r2SCAN+SOC gives Ga2NTa4 [No. 55] a density of states within about 0.4 eV of the Fermi level of 0.354 states/eV per atom. HSE06 gives a neutral titanium-on-nickel antisite (next to 12 Ni) in Ni7Ti [No. 225] (32-atom cell) a density of states within about 0.4 eV of the Fermi level of 0.157 states/eV per atom, a spin polarisation near the Fermi level of -15.28 %, a net spin moment of the cell of 10.62 μB and a largest spin moment on one atom of 1.217 μB.